Calculated properties

[LDA] CaGeO3 wollastonite (P-1), Sn substituting for Ge (site 2 of 3), 1 in 6 (remark: doubtful: it includes the strain energy of another functional's geometry): substitution energy E_sub = 1.51 eV